DFT results

| crystal | symmetry | case | method | remark | result |
|---|---|---|---|---|---|
| Sr2PdO3 | - | (001) film, about 13 Å thick | HSE06@PBE | - | calculated smallest direct gap 2.243 eV |
| zinc-blende AlP | F-43m | (110)-oriented surface, t_film = 5.8 Å | DFT (PBEsol) | - | surface energy 1.1 J/m2 |
| strontium tin oxide (Sr3Sn2O7) | Cmcm | - | DFT (PBEsol) | - | formation energy -2.4 eV/atom |
| CrB4 | Immm | (110) surface, 7.2 Å film | r²SCAN+rVV10 | doubtful | work function 5.3 eV |
| Nb3V | Pmma | - | PET-OMat-S (machine-learned potential) | - | volume 17 Å³/atom |
| tantalum tungsten molybdenum sulfide (TaWMo2S8) | Cm | free-standing 2D crystal, 1 layer thick | r²SCAN+D3(BJ) | - | cleavage energy 0.5 J/m2 |
| 2H-WSSe | P63mc | sheet, 3 layers | rev-vdW-DF2 | doubtful | mean electron effective mass 0.62 m_e |
| hafnium vanadium selenide (Hf2VSe6) | C2/m | free-standing 2D crystal, 2L | PBE+D3(BJ) | - | work function 5.4 eV |